Compound, Symmetry, Method, Remark, Energy of formation [eV/atom], experimental value
Li2AgSb, Amm2, PET-MAD-S 1.6 (machine-learned potential), -, -0.23, -
CoIrRu, #25, r2SCAN-L, doubtful: it includes the strain energy of another functional's geometry, 0.08, -
HgNaSe, #12, HSE06, doubtful: it relaxed to a cell whose proportions differ from the given one's by over 8%, -0.69, -
Al4ZnAs4S, #160, optB86b-vdW, -, -0.57, -
ordered WS0.5Se1.5, #25, SOGGA, doubtful: it includes the strain energy of another functional's geometry, -0.63, -
Pt3ZrO, Pm-3m, rMS-RPBEl, -, 0.03, -
NiCuAl2, Cmme, r2SCAN+rVV10, -, -0.38, -
MnGeF4, #15, PBEsol, -, -2.09, -
chalcopyrite CdGeAs2, -, PBEsol, -, -0.05, formation enthalpy -64.8 kJ/mol
Sn2Pd5, #123, MACE-MPA-0 (machine-learned potential), -, -0.48, -
Mg2TaO3, C2/m, r2SCAN, -, -2.23, -
Sn4GeS4Se, R3m, PET-OMat-S (machine-learned potential), -, -0.38, -